DFT results

At the r2SCAN+rVV10 level, tetragonal Cu₂ZnSnSe₄(001) on a tetragonal BiOF(001) substrate shows a W_sep of 0.674 J/m², a shortest nearest-neighbour distance across the interface of 2.07 Å and an interface dipole potential step ΔV of 0.768 eV.
According to r2SCAN+rVV10, monoclinic Ni₅Ge₃(100) on a cubic Mg₂Ge(110) substrate (remark: this method failed a lab check: work of separation) has a W_sep of 2.29 J/m².